When the F-43m phase of SiGe with V-for-Ge substitution at 6.25% of the Ge positions (doping level 1.5×10²¹ cm⁻³) (atomically ordered alloy, neutral dopants on a regular lattice, r2SCAN cell of the dopant-free crystal, SOC off) is calculated with HSE06 on r2SCAN geometries (remark: not checked against measurements; unreliable, as the coarse k-mesh may polarize the carriers falsely; its carriers are neither clearly free nor bound), the spin splitting of the conduction band edge (minority minus majority) is -0.070 eV.